Computed values

Task: estimate the DFT-HSE06 result for an interface-adjacent H interstitial at the coherent Al0.25Ga0.75N/GaN(0001) heterointerface (2.5 Å into the Al0.25Ga0.75N from interface 1, the Ga face, (0001), of GaN against Al0.25Ga0.75N, bonded to 1 Ga + 1 N at charge +1, bonded to 1 Al + 2 Ga at charge -1) (remark: one site in one model; a metastable level; this method missed its lab check).
Answer: Franck–Condon (vertical) charge transition level, 0 → -1, above the GaN valence band edge 3.10 eV, relaxation energy after the vertical transition from charge 0 to -1 1.14 eV, Franck–Condon (vertical) charge transition level, -1 → 0, above the GaN valence band edge 1.00 eV, relaxation energy after the vertical transition from charge -1 to 0 0.96 eV and configuration-coordinate difference ΔQ between the 0 and -1 charge states 2.0 amu^½ Å

Task: estimate the DFT-HSE06 result for an N vacancy near the interface of SiO2 on GaN(1-100) (6.2 Å into the GaN from interface 2, at a site bonded to 4 Ga) (remark: one site in one model; a metastable level; this method missed its lab check).
Answer: Franck–Condon (vertical) charge transition level, +2 → +1, above the GaN valence band edge 1.30 eV, relaxation energy after the vertical transition from charge +2 to +1 0.95 eV, Franck–Condon (vertical) charge transition level, +1 → +2, above the GaN valence band edge -0.41 eV, relaxation energy after the vertical transition from charge +1 to +2 0.76 eV and configuration-coordinate difference ΔQ between the +2 and +1 charge states 3.8 amu^½ Å